Compound & Symmetry & System & Theory & Remark & Calculated energy gap [eV] \\
\hline
Mn2Fe3Co2 & Cm & +3.6% shear strain between [010] and [001] & DFT-HSE06 & - & 0.0 \\
RaCrS2 & P4/nmm & +3% biaxial strain in the (001) plane & DFT (LDA) & - & 0.0 \\
LaZnSi2 & P21/m & - & SOGGA & - & 0.0 \\
In2Ga2SSe3 & Pm & -2.4% biaxial strain in the (001) plane & N12-SX & - & 2.2 \\
Hf4Ga2S & C2/m & - & mBEEF & - & 0.0 \\
ZrNi7 & P-6m2 & - & DFT-HSE06 & doubtful: the cell isn't fully relaxed & 0.0 \\
La2InO2 & I4/mmm & - & DFT-r2SCAN & - & 0.0 \\
Cd2SiGeP3As & P1 & - & SCAN & - & 1.4 \\
YAlI & P-3m1 & - & rev-vdW-DF2 & - & 0.0 \\
Li2MoTe4 & I-42m & at 4 GPa & DFT-HSE06 & - & 0.2 \\
Mn13Co2 & C2/m & at 7.5 GPa & PBEsol+DMFT & - & 0.0 \\
IrAl2 & Fm-3m & +1% uniaxial strain along [111] & SCAN & - & 0.0 \\